Computed values

Formula  Space group  Case  Method  Remark  Result
(110) Ir4TiSc3 surface  P4/mmm, No. 123  4.4 Å thick film  HISS  -  work function 4.01 eV
ScNi2Pt3  Cmmm  -  DFT (r2SCAN)  -  mean distance from Pt to its 6 nearest neighbours 2.585 Å
CuRh2  P-3m1, No. 164  neutral Vac_Rh, supercell of 27 atoms  DFT (r2SCAN)  -  mean outward shift of the defect site's first shell of neighbours -0.038 Å; largest shift of a host atom 0.062 Å
CaLaSe2  I41/amd  (001) surface, 11.9 Å film  DFT (r2SCAN)  -  surface energy 0.50 J/m2
PtPd3CoFe5  Pmm2, No. 25  -  DFT (r2SCAN)  -  mean distance from Pd to its 12 nearest neighbours 2.682 Å
(101) RuHf2 surface  P4/mmm, No. 123  12.3 Å thick film  hybrid DFT (HSE06)  doubtful: it includes the strain energy of another functional's geometry  surface energy 2.38 J/m2
Mg3S2Se  Immm  (100) surface, 9.3 Å film  r²SCAN+SOC  -  electron affinity 3.31 eV
(11-20) Sn2Zn2LaMg2 surface  R-3m, No. 166  4.7 Å thick film  DFT (PBEsol)  -  surface energy 0.74 J/m2